Relaxed structures from a DFT study of Ti(CH3CH(CH3)O)4 adsorbed on Si-terminated C54-TiSi2(111) precovered with 13.2 H per nm²

They can include metastable forms and reference structures, such as a clean host or a free molecule. Learned potentials proposed many of the starting structures, and made any amorphous part.

A slab (C12H52O4Si64Ti33), relaxed in rev-vdW-DF2 with the first 40 atoms held:
165
Lattice="13.9682 0 0 -5.9337 13.0041 0 0 0 27.5" pbc="T T F"
Si 10.981 0.555 6
Si 1.509 2.181 6
Si 6.006 3.806 6
Si 10.502 5.432 6
Si 1.03 7.057 6
Si 5.526 8.683 6
Si -3.946 10.308 6
Si 0.551 11.934 6
Si 8.08 1.548 6.934
Si -1.392 3.174 6.934
Si 3.104 4.799 6.934
Si 7.601 6.425 6.934
Si -1.871 8.05 6.934
Si 2.625 9.676 6.934
Si 7.122 11.301 6.934
Si -2.35 12.927 6.934
Ti 13.449 0.798 7.256
Ti 3.977 2.423 7.256
Ti 8.473 4.049 7.256
Ti -0.999 5.674 7.256
Ti 3.498 7.3 7.256
Ti 7.994 8.925 7.256
Ti -1.478 10.551 7.256
Ti 3.019 12.176 7.256
Ti 6.051 0.165 8.19
Ti 10.548 1.791 8.19
Ti 1.076 3.416 8.19
Ti 5.572 5.042 8.19
Ti 10.068 6.667 8.19
Ti 0.597 8.293 8.19
Ti 5.093 9.918 8.19
Ti -4.379 11.544 8.19
Si 1.948 1.04 8.512
Si 6.445 2.666 8.512
Si 10.941 4.291 8.512
Si 1.469 5.917 8.512
Si 5.965 7.542 8.512
Si -3.506 9.168 8.512
Si 0.99 10.793 8.512
Si 5.486 12.419 8.512
Si 8.484 0.453 9.414
Si -0.914 2.055 9.433
Si 3.494 3.716 9.441
Si 8.009 5.326 9.409
Si -1.467 6.945 9.414
Si 3.063 8.579 9.386
Si 7.531 10.222 9.414
Si -1.929 11.8 9.414
Si 4.32 1.311 9.7
Si 8.818 2.937 9.717
Si -0.655 4.537 9.731
Si 3.836 6.174 9.712
Si 8.349 7.83 9.697
Si -1.135 9.421 9.716
Si 3.371 11.066 9.75
Si 7.88 12.661 9.734
Si 10.995 0.66 10.495
Si 0.979 7.147 10.528
Si 5.999 3.879 10.601
Si 5.53 8.815 10.614
Si -4.003 10.385 10.63
Si 1.458 2.294 10.679
Si 10.442 5.488 10.661
Si 0.515 11.992 10.669
Ti -3.679 12.866 10.937
Ti 6.815 1.488 11.042
Ti 11.302 3.122 10.983
Ti 6.265 6.379 10.988
Ti -3.135 7.995 11.043
Ti 1.348 9.614 10.966
Ti 1.783 4.802 11.116
Ti 5.848 11.307 11.055
Ti -1.161 5.795 11.918
Si 4.617 0.083 12.004
Ti 13.441 0.855 11.964
Ti 3.868 2.403 11.967
Ti 8.431 4.081 12.009
Si 8.632 6.621 12.008
Ti 3.459 7.265 12.039
Ti 7.893 8.943 11.962
Ti -1.558 10.566 11.997
Ti 2.893 12.194 12.025
Si 9.316 1.767 12.12
Si -0.278 3.419 12.084
Si 4.329 4.863 12.136
Si 3.743 9.782 12.092
Si -0.56 8.277 12.179
Si 8.364 11.44 12.23
H 7.698 0.666 12.531
H -2.351 7.145 12.517
Si 11.089 0.233 12.827
Si 1.13 6.766 13.049
Si 5.715 7.788 13.125
Si 1.921 0.934 13.209
Si 6.159 3.028 13.154
Si 11.013 4.141 13.238
Si -3.802 9.527 13.176
Si 0.929 10.607 13.209
H 4.446 1.159 13.277
H 8.757 2.712 13.323
H 7.039 4.351 13.336
H 8.444 7.739 13.274
H -1.253 9.218 13.318
H 3.643 10.86 13.289
H 2.534 2.41 13.397
H 3.739 6.112 13.445
H 2.534 8.002 13.373
H 6.506 9.156 13.365
H -2.906 10.838 13.367
H -0.519 11.338 13.43
H 0.442 1.487 13.506
H 9.544 4.823 13.455
H 12.314 0.959 13.583
H -2.153 5.472 13.583
H 1.705 11.956 13.566
H 2.237 0.32 14.543
H 6.34 2.487 14.563
H 11.164 3.468 14.576
H -3.609 8.952 14.57
H 1.061 9.947 14.554
H 8.048 6.096 14.677
O 1.356 6.766 14.787
O 5.636 7.291 14.804
H 5.234 10.569 14.942
Ti 3.486 7.26 15.02
H 3.845 3.444 15.143
H -0.672 6.849 15.126
H 0.121 4.462 15.245
H 7.278 8.351 15.47
H 2.782 10.781 15.558
C 7.655 6.235 15.691
C 0.231 6.577 15.708
C 6.736 7.438 15.78
O 3.412 8.862 15.81
H 7.123 5.315 15.978
C 4.891 10.788 15.963
C 0.133 5.122 16.126
H 4.87 11.882 16.086
C 3.568 3.458 16.206
O 3.629 5.875 16.156
C 3.49 10.229 16.203
H 2.474 3.375 16.279
H 8.51 6.372 16.371
H 0.427 8.576 16.51
H 4.018 2.576 16.688
H -0.8 4.959 16.688
H 5.621 10.379 16.676
H 5.182 4.729 16.813
H 0.981 4.846 16.766
C 4.074 4.732 16.868
C 0.385 7.539 16.87
C 6.198 7.615 17.19
H 5.395 8.357 17.236
H 1.304 7.321 17.436
H -0.474 7.439 17.549
H 5.818 6.667 17.59
C 3.047 10.365 17.655
H 7.021 7.951 17.838
H 2.026 9.984 17.788
H 3.065 11.423 17.955
C 3.653 4.848 18.33
H 3.72 9.803 18.32
H 2.556 4.827 18.417
H 4.015 5.787 18.772
H 4.061 4.008 18.91

A slab (C12H52O4Si64Ti33), relaxed in rev-vdW-DF2 with the first 40 atoms held:
165
Lattice="13.9682 0 0 -5.9337 13.0041 0 0 0 27.5" pbc="T T F"
Si 10.981 0.555 6
Si 1.509 2.181 6
Si 6.006 3.806 6
Si 10.502 5.432 6
Si 1.03 7.057 6
Si 5.526 8.683 6
Si -3.946 10.308 6
Si 0.551 11.934 6
Si 8.08 1.548 6.934
Si -1.392 3.174 6.934
Si 3.104 4.799 6.934
Si 7.601 6.425 6.934
Si -1.871 8.05 6.934
Si 2.625 9.676 6.934
Si 7.122 11.301 6.934
Si -2.35 12.927 6.934
Ti 13.449 0.798 7.256
Ti 3.977 2.423 7.256
Ti 8.473 4.049 7.256
Ti -0.999 5.674 7.256
Ti 3.498 7.3 7.256
Ti 7.994 8.925 7.256
Ti -1.478 10.551 7.256
Ti 3.019 12.176 7.256
Ti 6.051 0.165 8.19
Ti 10.548 1.791 8.19
Ti 1.076 3.416 8.19
Ti 5.572 5.042 8.19
Ti 10.068 6.667 8.19
Ti 0.597 8.293 8.19
Ti 5.093 9.918 8.19
Ti -4.379 11.544 8.19
Si 1.948 1.04 8.512
Si 6.445 2.666 8.512
Si 10.941 4.291 8.512
Si 1.469 5.917 8.512
Si 5.965 7.542 8.512
Si -3.506 9.168 8.512
Si 0.99 10.793 8.512
Si 5.486 12.419 8.512
Si 8.506 0.462 9.421
Si -0.929 2.061 9.421
Si 3.49 3.71 9.434
Si 8.019 5.32 9.403
Si -1.48 6.959 9.408
Si 3.054 8.571 9.389
Si 7.534 10.213 9.425
Si -1.906 11.805 9.417
Si 4.311 1.317 9.697
Si 8.831 2.939 9.725
Si -0.664 4.557 9.718
Si 3.832 6.177 9.708
Si 8.339 7.815 9.721
Si -1.131 9.429 9.71
Si 3.365 11.065 9.729
Si 7.858 12.683 9.695
Si 10.954 0.638 10.511
Si 0.94 7.156 10.525
Si -4.004 10.36 10.526
Si 6.002 3.881 10.6
Si 5.505 8.79 10.643
Si 1.432 2.303 10.724
Si 10.437 5.491 10.662
Si 0.537 12.01 10.656
Ti 6.82 1.503 11.032
Ti 6.275 6.37 10.973
Ti -3.148 7.992 11.01
Ti 1.346 9.626 10.969
Ti 5.83 11.281 10.998
Ti -3.647 12.846 10.992
Ti 11.344 3.098 11.056
Ti 1.782 4.818 11.075
Ti -1.173 5.838 11.876
Si 4.665 0.115 12.019
Ti 13.434 0.849 11.956
Ti 3.877 2.413 11.966
Ti 8.422 4.092 12.005
Si 8.606 6.615 12.001
Ti 3.466 7.276 12.045
Ti 7.856 9.01 11.959
Ti -1.481 10.614 11.964
Ti 2.895 12.216 11.979
Si 4.322 4.871 12.109
Si 3.729 9.801 12.07
Si 9.246 1.786 12.155
Si -0.559 8.305 12.214
Si 8.305 11.559 12.162
Si -0.269 3.433 12.28
H 7.73 0.708 12.521
H -2.212 7.242 12.478
H 6.853 10.515 12.46
Si 11.089 0.482 12.895
Si -3.822 10.238 12.912
Si 1.117 6.761 13.043
Si 6.157 3.027 13.15
Si 5.755 7.612 13.148
Si 1.964 0.953 13.222
H 8.724 7.747 13.171
Si 0.98 10.652 13.21
H 3.763 10.925 13.229
H 4.446 1.186 13.295
H 8.736 2.761 13.348
Si 11.009 4.189 13.266
H 7.027 4.353 13.334
H -1.329 9.253 13.299
H 7.612 12.504 13.289
H 2.531 2.436 13.397
H 9.525 4.865 13.433
H 3.701 6.093 13.437
H 2.648 8.071 13.404
H -0.474 11.367 13.433
H 0.459 1.381 13.509
H -2.206 5.564 13.543
H 6.631 8.9 13.474
H 1.745 12.005 13.549
H -0.04 3.467 13.782
H 6.361 2.463 14.547
H 2.246 0.342 14.566
H 11.15 3.6 14.643
H 1.135 9.996 14.551
H 8.139 6.081 14.702
O 1.359 6.832 14.779
O 5.662 7.123 14.831
H 5.401 10.483 14.858
Ti 3.51 7.266 15.007
H 3.672 3.509 15.057
H -0.663 6.983 15.132
H 0.07 4.603 15.487
H 7.238 8.278 15.502
H 2.975 10.811 15.467
C 7.735 6.188 15.716
C 0.242 6.752 15.726
C 6.748 7.335 15.809
O 3.517 8.872 15.792
C 5.082 10.725 15.883
H 7.255 5.236 15.994
H 5.132 11.818 16.003
C 3.45 3.488 16.133
C 3.653 10.248 16.135
O 3.57 5.902 16.185
H 2.359 3.443 16.261
C 0.127 5.349 16.292
H 0.489 8.815 16.347
H 8.578 6.367 16.402
H 3.891 2.572 16.554
H 5.788 10.267 16.591
H 5.136 4.69 16.681
C 4.035 4.718 16.813
C 0.425 7.813 16.795
H 0.991 5.122 16.93
H -0.789 5.27 16.898
C 6.202 7.484 17.219
H 5.358 8.181 17.264
H 1.34 7.625 17.375
H -0.433 7.792 17.483
H 5.88 6.517 17.624
C 3.213 10.458 17.578
H 2.175 10.128 17.722
H 3.277 11.525 17.838
H 7.007 7.87 17.863
C 3.713 4.773 18.304
H 3.859 9.893 18.268
H 2.625 4.758 18.462
H 4.148 3.904 18.819
H 4.113 5.688 18.763

A slab (C12H52O4Si64Ti33), relaxed in rev-vdW-DF2 with the first 40 atoms held:
165
Lattice="13.9682 0 0 -5.9337 13.0041 0 0 0 27.5" pbc="T T F"
Si 10.981 0.555 6
Si 1.509 2.181 6
Si 6.006 3.806 6
Si 10.502 5.432 6
Si 1.03 7.057 6
Si 5.526 8.683 6
Si -3.946 10.308 6
Si 0.551 11.934 6
Si 8.08 1.548 6.934
Si -1.392 3.174 6.934
Si 3.104 4.799 6.934
Si 7.601 6.425 6.934
Si -1.871 8.05 6.934
Si 2.625 9.676 6.934
Si 7.122 11.301 6.934
Si -2.35 12.927 6.934
Ti 13.449 0.798 7.256
Ti 3.977 2.423 7.256
Ti 8.473 4.049 7.256
Ti -0.999 5.674 7.256
Ti 3.498 7.3 7.256
Ti 7.994 8.925 7.256
Ti -1.478 10.551 7.256
Ti 3.019 12.176 7.256
Ti 6.051 0.165 8.19
Ti 10.548 1.791 8.19
Ti 1.076 3.416 8.19
Ti 5.572 5.042 8.19
Ti 10.068 6.667 8.19
Ti 0.597 8.293 8.19
Ti 5.093 9.918 8.19
Ti -4.379 11.544 8.19
Si 1.948 1.04 8.512
Si 6.445 2.666 8.512
Si 10.941 4.291 8.512
Si 1.469 5.917 8.512
Si 5.965 7.542 8.512
Si -3.506 9.168 8.512
Si 0.99 10.793 8.512
Si 5.486 12.419 8.512
Si 8.501 0.452 9.427
Si -0.92 2.044 9.442
Si 3.492 3.717 9.434
Si 8.02 5.316 9.408
Si -1.474 6.947 9.421
Si 3.061 8.573 9.388
Si 7.536 10.211 9.412
Si -1.927 11.802 9.414
Si 4.32 1.316 9.692
Si 8.827 2.927 9.729
Si -0.658 4.535 9.735
Si 3.834 6.172 9.711
Si 8.346 7.815 9.709
Si -1.143 9.426 9.721
Si 3.375 11.06 9.738
Si 7.883 12.658 9.726
Si 10.969 0.63 10.521
Si 0.966 7.152 10.527
Si 6.002 3.874 10.597
Si 5.504 8.796 10.633
Si -4.049 10.412 10.63
Si 1.465 2.308 10.676
Si 10.443 5.491 10.661
Si 0.519 11.998 10.662
Ti -3.657 12.896 10.917
Ti 6.816 1.493 11.04
Ti 11.309 3.098 11.028
Ti 6.265 6.364 10.97
Ti 1.353 9.617 10.971
Ti 5.867 11.285 11.043
Ti 1.78 4.811 11.11
Ti -3.151 8.016 11.052
Ti 13.468 0.849 11.924
Ti -1.163 5.799 11.921
Ti 7.847 8.976 11.949
Si 4.629 0.097 12.011
Ti 3.868 2.408 11.961
Ti 8.42 4.083 12.007
Si 8.608 6.609 11.998
Ti 3.46 7.27 12.04
Ti -1.553 10.585 12.003
Ti 2.891 12.206 11.985
Si -0.267 3.423 12.078
Si 4.33 4.863 12.12
Si 3.736 9.797 12.08
Si 9.268 1.766 12.175
Si -0.561 8.288 12.189
H 6.934 10.505 12.437
Si 8.447 11.521 12.356
H 7.737 0.7 12.526
H -2.339 7.162 12.512
Si 11.124 0.446 12.907
Si 1.127 6.783 13.048
Si 6.151 3.037 13.149
Si 5.727 7.636 13.143
Si 1.915 0.949 13.204
H 8.507 7.727 13.217
Si -3.813 9.639 13.166
Si 0.95 10.64 13.206
H 3.759 10.93 13.237
H 4.437 1.171 13.28
Si 11.001 4.162 13.262
H 7.036 4.354 13.338
H -1.255 9.23 13.326
H 2.529 2.425 13.386
H 8.735 2.744 13.354
H 9.53 4.857 13.436
H 3.7 6.083 13.429
H 2.584 8.018 13.396
H -2.841 10.893 13.399
H -0.503 11.36 13.426
H 0.427 1.465 13.521
H 6.596 8.932 13.453
H -2.169 5.501 13.584
H 1.727 11.986 13.554
H 2.252 0.325 14.528
H 1.092 9.975 14.547
H 6.335 2.482 14.553
H 11.13 3.531 14.62
H -3.738 9.091 14.582
H 8.134 6.083 14.698
O 1.36 6.789 14.782
O 5.656 7.131 14.822
H 5.364 10.459 14.887
Ti 3.502 7.226 15.013
H 3.768 3.424 15.099
H -0.665 6.876 15.14
H 0.125 4.488 15.268
H 7.234 8.287 15.49
H 2.924 10.759 15.467
C 7.731 6.197 15.712
C 0.243 6.606 15.714
C 6.744 7.345 15.8
O 3.486 8.829 15.803
C 5.027 10.704 15.905
H 7.252 5.247 15.996
H 5.057 11.799 16.014
C 0.149 5.154 16.144
C 3.603 10.208 16.143
C 3.544 3.419 16.174
O 3.584 5.838 16.159
H 2.455 3.327 16.301
H 8.575 6.383 16.394
H 0.455 8.611 16.503
H 4.023 2.533 16.619
H 5.732 10.268 16.627
H 5.177 4.691 16.722
H -0.777 4.996 16.718
C 4.074 4.687 16.83
H 1.006 4.884 16.774
C 0.411 7.576 16.869
C 6.199 7.497 17.21
H 5.353 8.191 17.255
H 1.333 7.357 17.429
H 5.882 6.53 17.618
H -0.444 7.484 17.555
C 3.143 10.413 17.581
H 2.109 10.067 17.713
H 3.188 11.481 17.84
H 7.004 7.886 17.851
C 3.716 4.774 18.311
H 3.79 9.859 18.279
H 2.624 4.738 18.444
H 4.085 5.71 18.754
H 4.157 3.929 18.859

A slab (C12H52O4Si64Ti33), relaxed in rev-vdW-DF2 with the first 40 atoms held:
165
Lattice="13.9682 0 0 -5.9337 13.0041 0 0 0 27.5" pbc="T T F"
Si 10.981 0.555 6
Si 1.509 2.181 6
Si 6.006 3.806 6
Si 10.502 5.432 6
Si 1.03 7.057 6
Si 5.526 8.683 6
Si -3.946 10.308 6
Si 0.551 11.934 6
Si 8.08 1.548 6.934
Si -1.392 3.174 6.934
Si 3.104 4.799 6.934
Si 7.601 6.425 6.934
Si -1.871 8.05 6.934
Si 2.625 9.676 6.934
Si 7.122 11.301 6.934
Si -2.35 12.927 6.934
Ti 13.449 0.798 7.256
Ti 3.977 2.423 7.256
Ti 8.473 4.049 7.256
Ti -0.999 5.674 7.256
Ti 3.498 7.3 7.256
Ti 7.994 8.925 7.256
Ti -1.478 10.551 7.256
Ti 3.019 12.176 7.256
Ti 6.051 0.165 8.19
Ti 10.548 1.791 8.19
Ti 1.076 3.416 8.19
Ti 5.572 5.042 8.19
Ti 10.068 6.667 8.19
Ti 0.597 8.293 8.19
Ti 5.093 9.918 8.19
Ti -4.379 11.544 8.19
Si 1.948 1.04 8.512
Si 6.445 2.666 8.512
Si 10.941 4.291 8.512
Si 1.469 5.917 8.512
Si 5.965 7.542 8.512
Si -3.506 9.168 8.512
Si 0.99 10.793 8.512
Si 5.486 12.419 8.512
Si 8.489 0.469 9.436
Si -0.937 2.058 9.416
Si 3.481 3.704 9.424
Si 8.031 5.312 9.412
Si -1.465 6.968 9.408
Si 3.064 8.568 9.382
Si 7.541 10.203 9.43
Si -1.901 11.811 9.429
Si 4.296 1.313 9.694
Si -0.669 4.555 9.723
Si 3.832 6.184 9.722
Si 8.332 7.805 9.689
Si 3.355 11.081 9.683
Si 7.841 12.673 9.699
Si 8.834 2.935 9.759
Si -1.136 9.441 9.751
Si 10.906 0.607 10.511
Si 5.915 3.892 10.47
Si -4.036 10.354 10.498
Si 10.476 5.486 10.65
Si 1.004 7.167 10.586
Si 5.516 8.775 10.646
Si 1.429 2.293 10.732
Si 0.538 12.062 10.735
Ti 1.345 9.644 10.917
Ti 6.781 1.555 11.041
Ti 11.332 3.067 11.044
Ti 1.778 4.798 11.028
Ti 6.278 6.352 11
Ti -3.11 7.995 11.03
Ti 5.835 11.263 10.999
Ti -3.687 12.842 10.963
Ti -1.159 5.843 11.917
Ti 7.888 8.966 11.93
Si 3.687 9.856 11.928
Ti 2.964 12.237 11.931
Ti 13.453 0.818 11.974
Ti 3.864 2.445 11.965
Si 8.665 6.644 11.994
Ti 3.41 7.332 12.001
Si 4.622 0.117 12.06
Ti 8.482 4.145 12.05
Ti -1.405 10.622 12.061
Si 9.14 1.765 12.212
Si 4.178 4.998 12.163
Si -0.567 8.28 12.189
Si 8.229 11.48 12.192
Si -0.264 3.406 12.275
H -2.317 7.163 12.534
Si 6.084 3.632 12.783
Si -3.806 10.164 12.843
Si 11.103 0.59 12.878
Si 1.112 6.336 13.123
H 3.888 10.95 13.12
Si 1.967 0.927 13.214
Si 11.044 4.132 13.237
Si 5.944 7.556 13.18
H 8.555 7.743 13.217
Si 1.195 10.638 13.22
H -1.666 12.05 13.247
H 4.538 1.228 13.265
H 2.072 7.606 13.342
H 7.627 12.498 13.329
H 2.545 2.402 13.409
H 8.78 2.83 13.394
H 9.613 4.915 13.425
H 3.806 6.068 13.351
H 4.441 8.205 13.386
H 6.574 9.017 13.378
H -1.244 9.197 13.361
H 0.475 1.354 13.536
H 1.774 12.111 13.469
H 7.309 4.378 13.572
H -2.017 5.464 13.589
H -0.253 11.045 13.622
H -0.034 3.431 13.774
H 2.285 0.288 14.539
H 1.579 9.933 14.491
H 11.163 3.56 14.618
H 6.133 6.976 14.561
H 9.426 6.882 14.68
O 1.001 5.911 14.791
H 3.327 4.395 14.889
H 3.644 6.963 15.295
Ti -1.021 6.32 15.431
H 1.926 3.587 15.646
O -2.741 6.75 15.597
H -3.889 9.111 15.647
C 9.831 6.955 15.705
C 2.657 4.401 15.761
H -0.993 2.219 15.943
C 1.95 5.732 15.917
H -1.495 10.049 15.876
H 9.387 4.869 16.115
C 2.873 6.927 16.075
H 2.299 7.863 16.06
C 9.543 8.353 16.238
H 8.465 8.566 16.167
O -0.929 4.809 16.398
O -0.32 7.718 16.353
H 0.144 10.366 16.498
C 9.199 5.859 16.554
H 8.11 6.011 16.604
H 3.266 4.202 16.657
H 1.288 5.681 16.792
C -0.864 10.023 16.776
H 11.326 3.813 16.93
C -0.934 2.499 17.005
H 3.381 6.847 17.049
C -1.579 3.862 17.233
H 0.126 2.523 17.301
H 9.85 8.441 17.291
C -0.803 8.615 17.352
H -1.282 10.723 17.516
H 12.521 1.728 17.598
H 9.604 5.881 17.578
H -1.826 8.295 17.631
H 1.123 8.829 18.32
C 0.1 8.516 18.576
C -1.49 4.327 18.682
H -1.949 5.321 18.797
H 0.134 7.482 18.95
H -0.438 4.39 18.997
H 11.955 3.623 19.346
H -0.271 9.165 19.383

A slab (C12H52O4Si64Ti33), relaxed in rev-vdW-DF2 with the first 40 atoms held:
165
Lattice="13.9682 0 0 -5.9337 13.0041 0 0 0 27.5" pbc="T T F"
Si 10.981 0.555 6
Si 1.509 2.181 6
Si 6.006 3.806 6
Si 10.502 5.432 6
Si 1.03 7.057 6
Si 5.526 8.683 6
Si -3.946 10.308 6
Si 0.551 11.934 6
Si 8.08 1.548 6.934
Si -1.392 3.174 6.934
Si 3.104 4.799 6.934
Si 7.601 6.425 6.934
Si -1.871 8.05 6.934
Si 2.625 9.676 6.934
Si 7.122 11.301 6.934
Si -2.35 12.927 6.934
Ti 13.449 0.798 7.256
Ti 3.977 2.423 7.256
Ti 8.473 4.049 7.256
Ti -0.999 5.674 7.256
Ti 3.498 7.3 7.256
Ti 7.994 8.925 7.256
Ti -1.478 10.551 7.256
Ti 3.019 12.176 7.256
Ti 6.051 0.165 8.19
Ti 10.548 1.791 8.19
Ti 1.076 3.416 8.19
Ti 5.572 5.042 8.19
Ti 10.068 6.667 8.19
Ti 0.597 8.293 8.19
Ti 5.093 9.918 8.19
Ti -4.379 11.544 8.19
Si 1.948 1.04 8.512
Si 6.445 2.666 8.512
Si 10.941 4.291 8.512
Si 1.469 5.917 8.512
Si 5.965 7.542 8.512
Si -3.506 9.168 8.512
Si 0.99 10.793 8.512
Si 5.486 12.419 8.512
Si 8.487 0.471 9.435
Si 13.026 2.054 9.422
Si 3.475 3.71 9.424
Si 8.031 5.313 9.412
Si -1.463 6.97 9.413
Si 3.082 8.577 9.385
Si 7.548 10.196 9.425
Si -1.911 11.82 9.418
Si 4.297 1.319 9.696
Si -0.675 4.556 9.722
Si 3.84 6.186 9.737
Si 8.34 7.805 9.697
Si -1.144 9.454 9.722
Si 3.358 11.082 9.69
Si 7.846 12.663 9.697
Si 8.835 2.936 9.763
Si 10.903 0.603 10.5
Si 5.903 3.885 10.467
Si 1.05 7.179 10.528
Si -3.99 10.373 10.554
Si 1.424 2.302 10.73
Si 10.46 5.483 10.65
Si 5.524 8.777 10.65
Si 0.525 12.057 10.726
Ti 1.357 9.649 10.928
Ti -3.696 12.866 10.93
Ti 6.779 1.551 11.041
Ti 1.775 4.798 11.034
Ti 6.277 6.341 11
Ti -3.117 7.997 11.045
Ti 5.861 11.263 11.01
Ti 11.32 3.067 11.061
Ti -1.186 5.82 11.909
Ti 7.9 8.94 11.945
Ti 2.951 12.239 11.935
Ti 13.474 0.786 11.972
Ti 3.862 2.444 11.971
Si 8.661 6.63 12.033
Ti 3.443 7.36 12.021
Si 3.705 9.876 11.96
Ti -1.476 10.616 12.038
Si 4.595 0.104 12.05
Ti 8.491 4.137 12.062
Si -0.575 8.311 12.113
Si 9.128 1.757 12.223
Si 4.173 5.005 12.192
Si 8.352 11.43 12.226
Si -0.296 3.379 12.27
H -2.303 7.183 12.533
Si 11.109 0.602 12.847
Si 6.083 3.631 12.779
Si 1.055 6.6 12.857
Si -3.8 9.95 13.06
Si 1.959 0.933 13.201
Si 5.942 7.53 13.177
Si 1.144 10.672 13.207
H 3.811 10.964 13.172
H -1.843 12.006 13.204
H 4.539 1.196 13.266
Si 11.032 4.153 13.285
H 8.516 7.706 13.277
H -1.206 9.226 13.303
H 7.671 12.464 13.313
H 2.543 2.407 13.423
H 8.765 2.816 13.404
H 3.792 6.061 13.38
H 4.455 8.212 13.396
H 6.579 8.99 13.384
H 0.465 1.351 13.538
H 9.578 4.905 13.462
H 2.212 7.496 13.543
H 1.735 12.141 13.459
H 7.309 4.368 13.575
H -2.176 5.517 13.569
H -0.313 11.103 13.572
H -0.037 3.471 13.764
H -2.298 8.123 14.41
H 2.287 0.269 14.511
H 6.104 6.938 14.545
H 1.481 9.979 14.503
H 5.91 11.435 14.469
H 11.173 3.567 14.663
O -3.917 9.29 14.912
C -2.76 8.466 15.347
H 9.996 6.672 15.522
H 5.207 9.339 15.638
H -1.522 10.23 15.558
C 6.108 11.315 15.552
O 7.444 10.813 15.65
H 12.722 0.356 15.793
H 7.494 5.499 15.921
H 4.087 10.684 15.974
H 10.981 0.118 16.079
C -3.226 7.233 16.103
C -1.778 9.324 16.125
C 5.113 10.318 16.13
Ti 8.565 9.546 16.187
C 6.043 12.678 16.226
H -2.358 6.576 16.267
H -0.851 8.754 16.294
O 7.656 8.054 16.522
H 5.864 7.154 16.868
C 7.452 5.706 17
H -3.235 12.271 17.047
H 10.321 7.485 17.089
H -2.197 9.611 17.1
H 5.28 10.188 17.212
H -4.95 12.729 17.205
C 6.899 7.101 17.259
H 6.226 12.581 17.307
H 8.465 5.604 17.418
H 6.805 4.952 17.471
O 9.353 10.083 17.707
C -4.05 12.435 17.766
H 2.168 0.26 18.43
C -4.317 11.173 18.577
C 6.902 7.475 18.736
H 6.49 8.484 18.884
H 7.929 7.457 19.133
H -3.395 10.885 19.12
H 7.589 11.62 19.062
H 6.292 6.763 19.311
C 8.518 11.338 19.582
H 8.343 10.4 20.128
H -5.208 12.126 20.31
